(010) orthorhombic zinc germanium dinitride surface, 16.0 Å film | GGA-PBEsol | electron affinity 4.38 eV
(110) orthorhombic NiCuO4 surface [Imma], 7.9 Å film | r²SCAN (remark: doubtful) | electron affinity 6.59 eV
(11-20) rhombohedral Zn5S2Te3 surface [R3m], 6.1 Å film | LDA | electron affinity 3.85 eV
(110) cubic cadmium monosulfide surface [F-43m], 10.5 Å film | LDA | electron affinity 4.84 eV [expt.: CdS (P63mc): electron affinity = 4.5 eV (n-type)]
ZnSiSe3 [R3c], (11-20) surface, 9.7 Å film | LDA (remark: doubtful: the cells may differ in a second way, such as a distortion that only some of them made, so their differences needn't come from the stated change) | electron affinity 3.99 eV
HfTiO4, (001) film, about 7 Å thick (on the ordered crystal's own axes) | WC | electron affinity 4.06 eV
cubic red copper oxide (Cu2O) [Pn-3m], (111) facet, 12.4 Å film | HSE03 | electron affinity 4.00 eV [expt.: Cu2O (Pn-3m): electron affinity = 3.1 eV (approximate value)]
(010) orthorhombic SnSi2Ge3 surface [Imm2], 18.2 Å film, hydrogen-capped | GGA-PBE | electron affinity 3.65 eV